We ran MACE-MPA-0 (machine-learned potential) on Li2PbTa2O7 (I4/mmm) and found that its average volume per atom is 12.5 Å³/atom.
We ran HSE06@PBE on BaNCOCl (P21/m) and found that its theoretical minimum direct energy gap is 6.751 eV.
When double perovskite Ba2ScNbO6 is calculated with SevenNet-0 (machine-learned potential), the average volume per atom is 14.5 Å³/atom.
When MgCdHgSe3 (P3m1) (+1.6% (11-20) biaxial strain) is calculated with mBJ, the theoretical bandgap is 1.16 eV.
When ZrS (P63/mmc) (on the lattice of TiS) is calculated with DFT (PBE), the DOS near EF (about ±0.2 eV) is 0.426 states/eV per atom and the mean Fermi velocity ⟨vF⟩ is 4.407 10⁵ m/s.
When In3Ga5N8 (Pm) (+1.5% (001) biaxial strain) is calculated with DFT (PBEsol), the total energy per atom referenced to zero strain is 5.287 meV per atom and the average in-plane stress (tensile positive) is 4.489 GPa.
We ran AM05 on rock-salt TaC (Fm-3m) and found that its DOS near EF (about ±0.2 eV) is 0.312 states/eV per atom and its mean Fermi velocity ⟨vF⟩ is 9.667 10⁵ m/s.
When LiSrN (P42/mmc) is calculated with DFT (PBE), the enthalpy of formation is -0.52 eV/atom.
When ScInAl2N4 (Aem2) is calculated with DFT (PBEsol), the theoretical bandgap is 2.30 eV.
When TiSn3Se8 (C2/m) (+1% (100) biaxial strain) is calculated with r2SCAN+D3(BJ) (remark: doubtful), the DOS near EF (about ±0.4 eV) is 0.169 states/eV per atom.
We ran DFT (PBE) on CdZnW2O8 (P2) (remark: doubtful) and found that its harmonic average of the effective mass of holes over crystal directions is 1.106 m_e.
We ran optB88-vdW on PdNi (R-3m) and found that its DOS near EF (about ±0.2 eV) is 1.557 states/eV per atom, its mean Fermi velocity ⟨vF⟩ is 2.904 10⁵ m/s, its degree of spin polarisation around EF is -75.58 % and its largest local magnetic moment (spin contribution) is 0.781 μ_B.
When SnSiC2 (P3m1) is calculated with DFT-LDA, the harmonic average of the effective mass of holes over crystal directions is 0.543 m_e, the polycrystalline shear modulus in the Voigt-Reuss-Hill approximation is 134.7 GPa, the VRH Young's modulus is 323.1 GPa, the elastic constant C11 is 371.4 GPa and the elastic constant C12 is 97.37 GPa.
When Mg5ZnO6 (Cmmm) is calculated with PBE+D4, the CBM effective mass is 0.30 m_e.
When Te (P4/mmm) is calculated with DFT (PBEsol), the DOS near EF (about ±0.4 eV) is 0.572 states/eV per atom.
We ran DFT (PBE) on a sheet of WSSe (-0.5% biaxial strain in its plane) and found that its electron affinity is 3.68 eV.
We ran DFT (r2SCAN) on SrMg2N2 (P-3m1) (-2.4% biaxial strain in the (0001) plane) and found that its theoretical minimum direct energy gap is 2.330 eV.
When CrAsP4 (Pna21) is calculated with DFT (PBE), the magnetic moment is 0.11 μ_B/atom.
When HfTa2CN2 (P3m1) is calculated with DFT (PBEsol), the average volume per atom is 11.0 Å³/atom.
When AlGaSb2 (P4/mmm) is calculated with DFT (PBEsol), the bulk elastic modulus is 67 GPa.
We ran DFT (r2SCAN) on rock-salt TiC (Fm-3m) (remark: without LO-TO splitting) and found that its highest phonon wavenumber at q = 0 (without LO–TO splitting) is 516 cm⁻¹.
When Cd4Hg2SSe5 (P3m1) (+1.6% (11-20) biaxial strain) is calculated with DFT (PBE), the strain perpendicular to the (11-20) plane is -1.650 %.
We ran DFT (PBEsol) on Si11GeN16 (P1) (remark: doubtful) and found that its harmonic average of the effective mass of holes over crystal directions is 1.383 m_e.
We ran DFT (PBE) on MnFeTi4O8 (F-43m) and found that its DOS near EF (about ±0.4 eV) is 0.600 states/eV per atom, its degree of spin polarisation around EF is -52.00 % and its largest local magnetic moment (spin contribution) is 4.160 μ_B.